formula & system & method & average B–As bond length (3 bonds of the defect B, 64-site supercell, single k-point) [Å] & net spin magnetic moment [Bohr magnetons] \\
\hline
gallium arsenide & B-vacancy pair (B_Ga–Va_As), charge state +3, C_3v symmetry & DFT (r2SCAN) & 2.055 & 0 \\